First-principles data

According to r²SCAN+rVV10, Tl2HgO2 [C2/m] has a compression modulus of 22 GPa.
According to r²SCAN, KGd2Cl4F3 [Cmmm] has a compression modulus of 48 GPa.